Computed values

Task: estimate the PBEsol ΔSCF on r²SCAN+rVV10 geometries result for a surface Si atom (bonded to 3 Co and 2 Si, and to Al of the adsorbate; level with the adsorbate-free surface's top heavy atom; one of 3 alike) beside reacted AlMe3 (split into CH3Al (on Co and Si) and 2 × CH3 (on Si)) on clean CoSi2(111) surface with Si–Co–Si trilayer termination (surface coverage 0.91 nm⁻²) (remark: its lab check passed, but had no case like this; other products may be lower).
Answer: core-level Si 2p3/2 binding energy (from the Fermi level, calibrated to one measured line) 98.96 eV and core-level Si 2p3/2 binding-energy shift (relative to the substrate's own line) -0.62 eV

Task: estimate the PBEsol ΔSCF on r²SCAN+rVV10 geometries result for a surface Si atom (bonded to H and 3 O; 1.5 Å below the adsorbate-free surface's top heavy atom) beside reacted SiH4 (split into SiH3 (on O) and H (on Si)) on dried amorphous SiO2, with strained, exposed Si and 1.4 free OH per nm² (coverage 0.69 per nm²) (remark: its lab check passed, but had no case like this; one small patch, and a learned potential made the glass; the surface is metastable, as it has a lower form; other products may be lower).
Answer: core-level Si 2p3/2 binding energy (from the vacuum level of the adsorbate-free surface, calibrated to one measured line) 108.47 eV and core-level Si 2p3/2 binding-energy shift (relative to the substrate's own line) -0.10 eV

Q: What does HSE06 ΔSCF on r²SCAN+rVV10 geometries give for a surface Si atom (bonded to 3 Si, and to O of the adsorbate; 1.9 Å below the adsorbate-free surface's top heavy atom; one of 2 alike) beside reacted Hf(OMe)4 (turned into C4H12Cl2HfO4 (with Cl2 from the slab, on Si)) on Cl–Si(100)(2×1) with one Si–Cl bond per dimer atom (surface coverage 0.85 nm⁻²) (remark: its lab check passed, but had no case like this; other products may be lower)?
A: The core-level Si 2p3/2 binding energy (from the vacuum level of the adsorbate-free surface, calibrated to one measured line) is 106.10 eV and the core-level Si 2p3/2 binding-energy shift (relative to the substrate's own line) is 1.03 eV.

Task: estimate the PBEsol ΔSCF on r²SCAN+rVV10 geometries result for a surface Si atom (bonded to 4 Ni and Si, and to N of the adsorbate; level with the adsorbate-free surface's top heavy atom) beside reacted trisilylamine (split into H7NSi3 (on Ni and Si), H (on Si) and H (on Ni)) on pristine (010) facet of Pnma NiSi (smallest lattice constant b) (surface coverage 0.89 nm⁻²) (remark: its lab check passed, but had no case like this; the thin slab distorts; the surface is metastable, as it has a lower form; other products may be lower).
Answer: core-level Si 2p3/2 binding energy (from the Fermi level, calibrated to one measured line) 99.97 eV and core-level Si 2p3/2 binding-energy shift (relative to the substrate's own line) 0.20 eV

Task: estimate the r²SCAN ΔSCF on r²SCAN+rVV10 geometries result for a Si atom (in C4H12NSi; bonded to N and 2 C, and to O of the surface) of the adsorbed product of the step O-H* + SiMe2(NMe2)2 → O-SiMe2(NMe2)* + HNMe2 on hydroxylated α-Al2O3(0001), with 15.3 bridging OH per nm² (coverage 0.73 per nm²) (remark: its lab check passed, but had no case like this; the product may have lower forms).
Answer: core-level Si 2p3/2 binding energy (from the vacuum level of the adsorbate-free surface, calibrated to one measured line) 105.40 eV

Task: estimate the r²SCAN ΔSCF on r²SCAN+rVV10 geometries result for a surface Si atom (bonded to 4 N; 3.5 Å below the adsorbate-free surface's top heavy atom) beside reacted HfBr4 (split into Br3Hf (on N) and Br (on Si)) on amorphous Si3N4 with 4.3 NH2 and 4.3 NH per nm² (coverage 0.86 per nm²) (remark: its lab check passed, but had no case like this; one small patch, and a learned potential made the glass; the surface is metastable, as it has a lower form; other products may be lower).
Answer: core-level Si 2p3/2 binding energy (from the vacuum level of the adsorbate-free surface, calibrated to one measured line) 105.32 eV, core-level Si 2p3/2 binding-energy shift (relative to the substrate's own line) 0.08 eV, initial-state part of the Si 2p3/2 shift (relative to the substrate's own line) 0.13 eV and final-state (screening) part of the Si 2p3/2 shift (relative to the substrate's own line) -0.05 eV